FrPtH2 in Cmcm was studied in r2SCAN meta-GGA (remark: doubtful: the k-mesh, or the interpolation on it, may be too coarse), where its mean density of states in a window of roughly ±0.2 eV centred on E$_{F}$ equals 0.155 states/eV per atom.
RbBaSb in P6$_{3}$/mmc, #194 was studied in HSE06 hybrid DFT, where its electron effective mass equals 0.21 m0.
Within DFT (PBEsol), Y$_{2}$PdAg in Fm-3m, #225 (remark: without LO-TO splitting) is found to have a top zone-centre optical mode of 163 cm⁻¹.
Within RS-DDH, GaBrI$_{2}$ in Cm, #8 (on the lattice of AlBrI2) is found to have a theoretical electronic band gap of 3.63 eV.
Within PBEsol+SOC, TaIrRhNi in Pmmm, #47 (on the lattice of HfIrRhNi) is found to have a net spin moment of 0.04 μ_B/atom.
Within PET-OMat-S (machine-learned potential), HfRh$_{2}$Zn in Fm-3m, #225 is found to have a cell volume per atom of 15.4 A^3/atom.
LuAuGe in P63mc (+1% uniaxial strain along [1-100]) was studied in DFT-LDA, where its mean density of states in a window of roughly ±0.2 eV centred on E$_{F}$ equals 0.204 states/eV per atom.
La6MoO12 in R-3 (at 2 GPa) was studied in HSEsol, where its theoretical electronic band gap equals 3.68 eV.
MgCdZn$_{2}$Te$_{4}$ in P3m1, #156 was studied in DFT (PBEsol) (remark: doubtful), where its static relative permittivity equals 10.5.
Within HSE06 hybrid DFT, ZrCoNiSi2 in I-4m2 is found to have a mean density of states in a window of roughly ±0.2 eV centred on E$_{F}$ of 0.242 states/eV per atom, a spin polarization P close to the Fermi level of 16.74 % and a max. atomic spin moment m$_{s}$ of 1.515 μ_B.
Within DFT (PBEsol), Mg5SSe4 in I4/mmm (+1.5% biaxial strain in the (001) plane) is found to have a static relative permittivity of 22.0.
NbRh$_{2}$Al$_{3}$ in P4/mmm, #123 (-1% biaxial strain in the (001) plane) was studied in HSE06 hybrid DFT, where its lowest zone-centre optic mode frequency (negative when imaginary) equals 118.5 cm⁻¹.
Nb$_{3}$Mo$_{3}$Al$_{2}$ in R32, #155 (on the lattice of W3Mo3Al2) was studied in DFT (PBEsol), where its phonon-limited in-plane resistivity ρ$_{ab}$ at 300 K equals 73.92 uOhm cm, its c-axis resistivity due to electron-phonon scattering at 300 K equals 74.87 uOhm cm, its electron-phonon coupling parameter equals 0.712 and its electron mean free path at 300 K equals 1.919 nm.
Within DFT (PBEsol), MgGdCu2 in Fm-3m is found to have a cell volume per atom of 17.9 A^3/atom.
MoReS3Te in P3m1 was studied in r2SCAN+D3(BJ)-ATM, where its mean density of states in a window of roughly ±0.2 eV centred on E$_{F}$ equals 0.402 states/eV per atom.
Within PET-MAD-S 1.6 (machine-learned potential), K$_{4}$Pb$_{2}$BiSb$_{3}$ in Cm, #8 is found to have an E$_{f}$ of -0.38 eV/atom.